First-principles data

[r2SCAN shifted to the HSE06 gap] MgZrO3 [Pnma]: RI at 589 nm (along a) = 2.02, refractive index along the b axis at 589 nm = 1.98, refractive index along the c axis at 589 nm = 2.02
[r2SCAN shifted to the HSE06 gap] SmPmO2Cl2 [P4mm]: refractive index perpendicular to the c axis at 589 nm = 2.03, refractive index along the c axis at 589 nm = 1.99